AlN(10-10) fully covered with Al-NH2 and N-H groups (one NH2 per top Al, one H per top N), surface N atom (bonded to 2 H and Al, and to Al of the adsorbate; donating an H bond to N; level with the adsorbate-free surface's top heavy atom) beside the adsorbed product of the step N-H* + N-AlEt2* → (N)2AlEt* + C2H6 (earlier: AlEt3 monomer binds at N-H and loses Et as C2H6), adsorption density 1.08 nm⁻² by r²SCAN ΔSCF on r²SCAN+rVV10 geometries (remark: its lab check passed, but had no case like this; the product may have lower forms) → core-level N 1s binding energy (from the vacuum level of the adsorbate-free surface, calibrated to one measured line) 402.89 eV, core-level N 1s binding-energy shift (relative to the substrate's own line) 2.02 eV, initial-state part of the N 1s shift (relative to the substrate's own line) 0.93 eV, final-state (screening) part of the N 1s shift (relative to the substrate's own line) 1.09 eV
amorphous Al2O3 between TaN(001) electrodes with 4.8 more O per nm², N atom (bonded to 1 Al at 1.99 Å and 5 Ta at 2.19 to 2.28 Å; in the electrode's outer plane) in a stack by LAK ΔSCF on r²SCAN geometries (remark: atoms' shifts narrowly missed their lab check; one small model of the interface; the stack has a lower, rebuilt form) → core-level N 1s binding energy (from the Fermi level, calibrated to one measured line) 397.62 eV, core-level N 1s binding-energy shift (relative to the mean line inside the electrode) -0.49 eV
hydroxylated w-ZnO(0001) with a bridging OH coverage of 5.6 nm⁻², N atom (in C6H18HfN3; bonded to 2 C and Hf, and to Zn of the surface; one of 2 alike) of the adsorbed product of the step O-H* + Hf(NMe2)4 → O-Hf(NMe2)3* + HNMe2, adsorption density 0.92 nm⁻² by PBEsol ΔSCF on r²SCAN+rVV10 geometries (remark: its lab check passed, but had no case like this; the slab has an unscreened polarization field; the slab's own field lowers the top's lines by roughly 0.2 eV against the substrate's; the product may have lower forms) → core-level N 1s binding energy (from the vacuum level of the adsorbate-free surface, calibrated to one measured line) 401.13 eV
non-crystalline HfO2 confined between the (001) faces of two TiN electrodes, N atom (bonded to 5 Ti at 2.05 to 2.14 Å; in the electrode's outer plane) in a stack by r²SCAN ΔSCF (remark: atoms' shifts narrowly missed their lab check; one small model of the interface; the stack has a lower, rebuilt form) → core-level N 1s binding energy (from the Fermi level, calibrated to one measured line) 396.66 eV, core-level N 1s binding-energy shift (relative to the mean line inside the electrode) -0.46 eV
amorphous InGaZnO4 with a surface OH density of 6.9 nm⁻², N atom (in C6H18N3Ti; bonded to 2 C and Ti, and to Ga of the surface) of the adsorbed product of the step O-H* + Ti(NMe2)4 → O-Ti(NMe2)3* + HNMe2, adsorption density 0.86 nm⁻² by PBEsol ΔSCF on r²SCAN+rVV10 geometries (remark: its lab check passed, but had no case like this; one small patch, and a learned potential made the glass; the surface is metastable, as it has a lower form; the product may have lower forms) → core-level N 1s binding energy (from the vacuum level of the adsorbate-free surface, calibrated to one measured line) 403.48 eV
NiSi(010) (clean surface, Pnma indexing, b = shortest axis), N atom (bonded to H and 2 C, and to Si of the surface) of intact adsorbed HNEtMe, adsorption density 0.89 nm⁻² by RPBE ΔSCF on r²SCAN+rVV10 geometries (remark: its lab check passed, but had no case like this; the thin slab distorts; the surface is metastable, as it has a lower form) → core-level N 1s binding energy (from the Fermi level, calibrated to one measured line) 400.90 eV
Ir(111)-(2×2)-O (θ = 1/4, fcc sites), N atom (bonded to 2 C, and to Ir of the surface) of intact adsorbed pyridine, adsorption density 0.98 nm⁻² by PBEsol ΔSCF on r²SCAN+rVV10 geometries (remark: its lab check passed, but had no case like this; at best metastable, as a reacted form is lower) → core-level N 1s binding energy (from the Fermi level, calibrated to one measured line) 399.51 eV
bare Si(100), with buckled dimers (p(2×2)), N atom (bonded to 2 C and Zr, and to Si of the surface; one of 2 alike) of intact adsorbed Zr(NMe2)4, coverage 0.85 per nm² by HSE06 ΔSCF on r²SCAN+rVV10 geometries (remark: its lab check passed, but had no case like this) → core-level N 1s binding energy (from the vacuum level of the adsorbate-free surface, calibrated to one measured line) 404.29 eV